Computed values

Within DFT-PBEsol, CoIrRuW in Pmmm (under uniaxial strain of -0.75% in the [100] direction) is found to have a density of states within about 0.2 eV of the Fermi level of 0.526 states/eV per atom, a mean Fermi velocity of 4.684 10⁵ m/s, an energy relative to the unstrained cell of 0.846 meV/atom and a uniaxial stress, positive in tension of -2.705 GPa.
Within GFN1-xTB (tight binding), B2NP in P3m1 is found to have a density of states within about 0.2 eV of the Fermi level of 0.125 states/eV per atom.
ReMoTe4 in P-6m2 was studied in PW91, where its density of states within about 0.2 eV of the Fermi level equals 0.514 states/eV per atom, its spin polarisation near the Fermi level equals 36.81 % and its largest spin moment on one atom equals 0.608 μB.
Within r2SCAN+rVV10, Pt3LaB in P6/mmm (+0.8% biaxial strain parallel to (0001)) is found to have a density of states within about 0.2 eV of the Fermi level of 0.396 states/eV per atom.
InGaP2 in R-3m was studied in RPBE, where its density of states within about 0.2 eV of the Fermi level equals 0.538 states/eV per atom.
A nanosheet of HfSrTe6 (+2% in-plane biaxial strain) was studied in revPBE, where its density of states within about 0.2 eV of the Fermi level equals 0.415 states/eV per atom.
Within DFT-PBEsol, NbNCl in Pmn21 is found to have a density of states within about 0.2 eV of the Fermi level of 0.408 states/eV per atom.
Pd4Pt in R-3m (under uniaxial strain of -1% in the [0001] direction) was studied in DFT-PBEsol, where its density of states within about 0.2 eV of the Fermi level equals 1.986 states/eV per atom, its energy relative to the unstrained cell equals 0.977 meV/atom and its uniaxial stress, positive in tension equals -2.194 GPa.
Within WC, a nanosheet of SnZrSe4 (constrained to the ZrSnS4 lattice) is found to have a density of states within about 0.2 eV of the Fermi level of 0.202 states/eV per atom.
Within DFT-PBEsol, NbBiSn2O6 in P4/mmm is found to have a density of states within about 0.2 eV of the Fermi level of 0.230 states/eV per atom.
Within DFT-PBE, Mo2HfSi2 in I4/mmm (constrained to the HfNi2Si2 lattice) is found to have a density of states within about 0.2 eV of the Fermi level of 0.801 states/eV per atom, a Drude plasma energy (mean over directions) of 5.832 eV, a Drude plasma energy (in the basal plane) of 5.982 eV, a Drude plasma energy (along c) of 5.519 eV, a resistivity times mean free path, ρλ (mean over directions) of 7.372 10⁻¹⁶ Ω m² and a resistivity times mean free path, ρλ (in the basal plane) of 6.622 10⁻¹⁶ Ω m².
alpha-iron was studied in DFT-PBEsol, where its density of states within about 0.2 eV of the Fermi level equals 0.938 states/eV per atom, its mean Fermi velocity equals 4.126 10⁵ m/s, its spin polarisation near the Fermi level equals 46.64 %, its shear modulus (Hill average) equals 105.3 GPa, its Young's modulus (Hill average) equals 273.9 GPa and its elastic constant C11 equals 329.8 GPa. When it is measured, the shear modulus is 81 GPa (298 K), the Young's modulus is 211 GPa (bcc) and the C11 is 237 GPa (α, bcc, single crystal, 298 K).
AuScO2 in P4/mmm was studied in vdW-DF2, where its density of states within about 0.2 eV of the Fermi level equals 0.566 states/eV per atom and its mean Fermi velocity equals 2.566 10⁵ m/s.
IrAgCu2 in P2/m was studied in DFT (LDA), where its density of states within about 0.2 eV of the Fermi level equals 0.751 states/eV per atom and its mean Fermi velocity equals 3.815 10⁵ m/s.
Within DFT (LDA), WNbS4 in P-6m2 is found to have a density of states within about 0.2 eV of the Fermi level of 0.423 states/eV per atom.
Within DFT-PBEsol, Li2AgSn in Fm-3m is found to have a density of states within about 0.2 eV of the Fermi level of 0.285 states/eV per atom, a mean Fermi velocity of 10.81 10⁵ m/s, a shear modulus (Hill average) of 18.86 GPa, a Young's modulus (Hill average) of 50.07 GPa, an elastic constant C11 of 53.10 GPa and an elastic constant C12 of 46.09 GPa.